1. La2PN (P4/mmm): MACE-MPA-0 (machine-learned potential) E_form -1.22 eV atom⁻¹
2. Sr2ZrHfO6 (Pmm2, #25): SevenNet-l3i5 (machine-learned potential) lowest q = 0 optical phonon frequency ν_opt (minus sign if imaginary) 45.71 cm^-1
3. NbO2 (C2/m, #12), ε_biax = -1.2% in the (100) plane: AM05 density of states within about 0.4 eV of the Fermi energy 0.288 states/eV per atom
4. Fe2PtPdNi2 (P2/m): MACE-MPA-0 (machine-learned potential) mean atomic volume 13.2 A^3/atom
5. GeSi9 (Imm2, #44): PET-OMAD-S (machine-learned potential) mean atomic volume 20.3 A^3/atom
6. VCoSi (F-43m), +3% uniaxial strain along [001], other dimensions held: GGA-PBE mean NN distance 2.369 Å, min. Co–1NN distance 2.369 Å, distance from Co to its farthest first-shell neighbor 2.369 Å
7. ScTiN2 (P4/mmm, #123): LDA density of states within about 0.2 eV of the Fermi energy 0.278 states/eV per atom, average vF 6.784 10⁵ m/s
8. WSSe, freestanding sheet, in-plane εxx = εyy = +1%: GFN1-xTB (tight binding) theoretical lowest direct bandgap 1.936 eV
9. Pb4Se3Te (C2/m, #12), ε_biax = -0.75% in the (100) plane: GGA-PBEsol theoretical lowest direct bandgap 0.284 eV
10. tetragonal ZrO2, ε_biax = -1.2% in the (110) plane: BLYP theoretical bandgap 4.02 eV [experiment: unstrained ZrO2 (tetragonal, P42/nmc): band gap = 5.8 eV]
11. InAgCu2 (P-3m1, #164): PET-OMat-S (machine-learned potential) lowest q = 0 optical phonon frequency ν_opt (minus sign if imaginary) 60.08 cm^-1
12. Ta2Al3C4 (P63/mmc, #194): MACE-MPA-0 (machine-learned potential) mean atomic volume 11.3 A^3/atom
13. CaBSnN (P4/nmm): PET-OMAD-S (machine-learned potential) E_form -0.36 eV atom⁻¹
14. CdHg3Se2Te2 (Pm, #6): GGA-PBEsol cell length a 7.739 Å, lattice parameter b 4.477 Å, unit cell dimension c 7.741 Å, density ρ 7.402 g/cc, mean NN distance 2.696 Å, conventional-cell β 109.4 °
15. Si2GeSn (Pmm2), +3% uniaxial strain along [001]: GGA-PBEsol distance from Sn to its farthest first-shell neighbor 2.612 Å, average strain perpendicular to the loading direction -0.874 %
16. GaAlSb2 (C2/m, #12), ε_biax = -2% in the (001) plane: GGA-PBE theoretical bandgap 0.00 eV
17. ScLuTa2O8 (P2, #3): r²SCAN electron effective mass 1.80 m_0
18. Ta3Nb2VN6 (P3, #143), (0001) biaxial strain, ε∥ = +2.4%, ε⊥ = 0: optB86b-vdW density of states within about 0.4 eV of the Fermi energy 0.166 states/eV per atom
19. RuAgCu (P3m1, #156): r²SCAN theoretical bandgap 0.00 eV
20. Ge3Si3N8 (C2), -1.2% biaxial strain in the (010) plane: GGA-PBEsol theoretical lowest direct bandgap 2.913 eV
21. TiSiC2 (P3m1, #156): GGA-PBEsol direction-averaged hole mass mh (harmonic mean) 0.626 m_0
22. Cd4SbB3O10 (Cm, #8), ε_biax = -3% in the (010) plane: LDA direction-averaged hole mass mh (harmonic mean) 2.675 m_0
23. V2CN (R-3m, #166): GGA-PBE density ρ 5.980 g/cc, mean NN distance 2.049 Å, cell length a 2.930 Å, unit cell dimension c 14.34 Å, avg. NN distance at the V site (6 neighbors) 2.072 Å
24. Cs2Au2Br5Cl (Fmm2, #42): GGA-PBE cell length a 11.13 Å, lattice parameter b 11.80 Å, unit cell dimension c 11.20 Å, density ρ 4.941 g/cc, mean NN distance 2.758 Å